Task: estimate the BLYP result for Sc₃VO₆ in No. 146 (remark: doubtful: it includes the strain energy of another functional's geometry).
Answer: energy of mixing ΔE_mix (reference states: V₂O₃ and Sc₂O₃, both in space group R3̄c) 35.03 meV atom⁻¹

Task: estimate the DFT-PBEsol result for ScV₃O₆ in No. 146.
Answer: energy of mixing ΔE_mix (reference states: V₂O₃ and Sc₂O₃, both in space group R3̄c) 73.25 meV atom⁻¹, Poisson's ratio (Voigt–Reuss–Hill average) 0.358, isotropic aggregate V_P 8.165 km/s, S-wave velocity of the polycrystalline material 3.835 km/s and Debye temperature from elastic constants 592.9 K